DFT results

formula; symmetry; system; theory; remark; log10 of the dissolved donor atoms per cm³
Bi3VO7; P-1; -; py-sc-fermi, on r²SCAN's energies with HSE06's band edges; or more; 21.3
CaTi2O5; #4; put: donor, on: anion, density: saturated, kelvin: 300, level: hse06-edges; py-sc-fermi, on r²SCAN's energies with HSE06's band edges; or more; 21.4